DFT results

(110) Zn2CuRu surface [Fm-3m, No. 225], 8.3-Å-thick slab
functional: rVV10
remark: doubtful: it includes the strain energy of another functional's geometry
surface energy per unit area: 1.48 J m-2